The (111) face of cubic S3 Te1 (Im-3m) (8.0 Å film) was studied in PBE, where its mean distance to the closest neighbouring atom equals 2.469 Å, its slab thickness between the outermost nuclei equals 6.702 Å and its separation of the closest pair of atoms equals 2.357 Å. Within PBE, the (11-20) surface of TaNbC2 (R-3m) (4.8 Å film) is found to have a mean distance to the closest neighbouring atom of 2.176 Å, a slab thickness between the outermost nuclei of 3.184 Å and a separation of the closest pair of atoms of 2.117 Å. Within PBE, the (010) face of orthorhombic Ca1 Si2 Zr1 (Amm2) (4.1 Å film) is found to have a mean distance to the closest neighbouring atom of 2.621 Å, a slab thickness between the outermost nuclei of 2.944 Å and a separation of the closest pair of atoms of 2.415 Å. A sheet of orthorhombic boron phosphide (BP) (Fmm2) (2 layers) was studied in rev-vdW-DF2, where its mean distance to the closest neighbouring atom equals 1.854 Å, its thickness t measured between outermost atomic centres equals 3.699 Å and its average interlayer distance d equals 3.699 Å. The (10-10) face of rhombohedral Co1 Mn1 (R-3m) (3.5 Å film) was studied in PBEsol (remark: doubtful), where its mean distance to the closest neighbouring atom equals 2.257 Å, its slab thickness between the outermost nuclei equals 2.464 Å and its separation of the closest pair of atoms equals 2.241 Å. The (100) face of tetragonal Ge1 Mg1 Mn1 (P4/nmm) (3.9 Å film) was studied in PBE, where its mean distance to the closest neighbouring atom equals 2.541 Å, its slab thickness between the outermost nuclei equals 2.284 Å and its separation of the closest pair of atoms equals 2.447 Å. The (100) face of low cristobalite (silica) (7.5 Å film) was studied in PBEsol, where its mean distance to the closest neighbouring atom equals 1.622 Å, its slab thickness between the outermost nuclei equals 4.572 Å and its separation of the closest pair of atoms equals 1.616 Å. Within PBE+D3(BJ), a sheet of MgPbO2 (P4mm) (4 layers) is found to have a mean distance to the closest neighbouring atom of 2.099 Å, a thickness t measured between outermost atomic centres of 14.78 Å and an average interlayer distance d of 4.403 Å. The (10-10) surface of Mn2NiO3 (P-3m1) (8.0 Å film) was studied in PBEsol (remark: doubtful), where its mean distance to the closest neighbouring atom equals 1.951 Å, its slab thickness between the outermost nuclei equals 6.682 Å and its separation of the closest pair of atoms equals 1.877 Å. Within PBEsol, the (110) surface of WAlAs (I4mm) (4.6 Å film) is found to have a mean distance to the closest neighbouring atom of 2.551 Å, a slab thickness between the outermost nuclei of 2.975 Å and a separation of the closest pair of atoms of 2.523 Å. Within PBEsol, the (100) face of monoclinic Br2 Cl3 Na5 (C2/m) (9.1 Å film) is found to have a mean distance to the closest neighbouring atom of 2.758 Å, a slab thickness between the outermost nuclei of 8.459 Å and a separation of the closest pair of atoms of 2.670 Å. The (010) surface of YSc2InN4 (C2/m) (6.6 Å film) was studied in PBEsol, where its mean distance to the closest neighbouring atom equals 2.109 Å, its slab thickness between the outermost nuclei equals 5.156 Å and its separation of the closest pair of atoms equals 2.060 Å. A sheet of rhombohedral Ga2 Se1 Te1 (R3m) (3 layers) was studied in PBE+D3(BJ), where its mean distance to the closest neighbouring atom equals 2.513 Å, its thickness t measured between outermost atomic centres equals 21.12 Å and its average interlayer distance d equals 8.111 Å. Within PBE, the (010) surface of FeNiB2 (Amm2) (5.8 Å film) is found to have a mean distance to the closest neighbouring atom of 1.917 Å, a slab thickness between the outermost nuclei of 4.268 Å and a separation of the closest pair of atoms of 1.731 Å. The (11-20) face of rhombohedral C1 In2 Te1 (R3m) (8.0 Å film) was studied in PBE, where its mean distance to the closest neighbouring atom equals 2.352 Å, its slab thickness between the outermost nuclei equals 6.988 Å and its separation of the closest pair of atoms equals 2.142 Å. Within PBE, the (110) face of cubic Hg1 Li3 (Fm-3m) (4.6 Å film) is found to have a mean distance to the closest neighbouring atom of 2.847 Å, a slab thickness between the outermost nuclei of 3.098 Å and a separation of the closest pair of atoms of 2.830 Å. The (110) surface of CsCl-type RbBr (Pm-3m) (17.3 Å film) was studied in PBEsol, where its mean distance to the closest neighbouring atom equals 3.499 Å, its slab thickness between the outermost nuclei equals 14.38 Å and its separation of the closest pair of atoms equals 3.467 Å. Within PBE, the (100) face of tetragonal As2 Ga3 N1 (I-4m2) (5.7 Å film) is found to have a mean distance to the closest neighbouring atom of 2.218 Å, a slab thickness between the outermost nuclei of 4.608 Å and a separation of the closest pair of atoms of 1.957 Å. The (111) face of fcc aluminum (11.7 Å film) was studied in PBE, where its mean distance to the closest neighbouring atom equals 2.858 Å, its slab thickness between the outermost nuclei equals 9.434 Å and its separation of the closest pair of atoms equals 2.858 Å. Within PBE+D3(BJ), a sheet of monoclinic Hf1 S2 Se2 Sn1 (Pm) (1 layer) is found to have a mean distance to the closest neighbouring atom of 2.579 Å, a thickness t measured between outermost atomic centres of 3.117 Å, an a of 3.663 Å and a b of 6.547 Å. Within PBEsol, the (110) surface of PdIn (Pm-3m) (13.8 Å film) is found to have a mean distance to the closest neighbouring atom of 2.766 Å, a slab thickness between the outermost nuclei of 11.74 Å and a separation of the closest pair of atoms of 2.703 Å. The (010) face of monoclinic Ge2 Ni1 Pd1 (P21/m) (5.3 Å film) was studied in PBE, where its mean distance to the closest neighbouring atom equals 2.373 Å, its slab thickness between the outermost nuclei equals 3.467 Å and its separation of the closest pair of atoms equals 2.308 Å. The (010) face of monoclinic Al1 As2 In4 P3 (Cm) (6.2 Å film) was studied in PBEsol, where its mean distance to the closest neighbouring atom equals 2.487 Å, its slab thickness between the outermost nuclei equals 4.835 Å and its separation of the closest pair of atoms equals 2.329 Å. Within PBE, the (11-20) surface of RbLaO2 (R-3m) (3.8 Å film) is found to have a mean distance to the closest neighbouring atom of 2.333 Å, a slab thickness between the outermost nuclei of 2.139 Å and a separation of the closest pair of atoms of 2.196 Å. A sheet of ZnGeBr6 (R3) (3 layers) was studied in PBE+D3(BJ), where its mean distance to the closest neighbouring atom equals 2.525 Å, its thickness t measured between outermost atomic centres equals 15.29 Å and its average interlayer distance d equals 6.172 Å. The (100) face of TiAl3-type TaGa3 (9.5 Å film) was studied in PBEsol, where its mean distance to the closest neighbouring atom equals 2.678 Å, its slab thickness between the outermost nuclei equals 7.860 Å and its separation of the closest pair of atoms equals 2.588 Å. Within PBE, the (100) face of tetragonal Cd1 S3 Zn2 (I-4m2) (5.9 Å film) is found to have a mean distance to the closest neighbouring atom of 2.354 Å, a slab thickness between the outermost nuclei of 4.323 Å and a separation of the closest pair of atoms of 2.294 Å. The (11-20) face of rhombohedral Cd1 Se5 Zn4 (R3m) (4.1 Å film) was studied in PBE, where its mean distance to the closest neighbouring atom equals 2.421 Å, its slab thickness between the outermost nuclei equals 2.816 Å and its separation of the closest pair of atoms equals 2.395 Å. Within PBE, the (11-20) face of rhombohedral Al5 As3 P2 (R3m) (4.0 Å film) is found to have a mean distance to the closest neighbouring atom of 2.355 Å, a slab thickness between the outermost nuclei of 2.568 Å and a separation of the closest pair of atoms of 2.304 Å. Within r2SCAN, the (010) face of orthorhombic Ag2 Ba1 S4 Sn1 (I222) (7.1 Å film) is found to have a mean distance to the closest neighbouring atom of 2.504 Å, a slab thickness between the outermost nuclei of 6.526 Å and a separation of the closest pair of atoms of 2.396 Å. The (001) face of huanzalaite (magnesium tungstate) (4.9 Å film) was studied in PBEsol, where its mean distance to the closest neighbouring atom equals 1.811 Å, its slab thickness between the outermost nuclei equals 4.198 Å and its separation of the closest pair of atoms equals 1.777 Å. Within PBEsol, the (001) face of scheelite hafnium germanate (10.5 Å film) is found to have a mean distance to the closest neighbouring atom of 1.844 Å, a slab thickness between the outermost nuclei of 9.668 Å and a separation of the closest pair of atoms of 1.791 Å.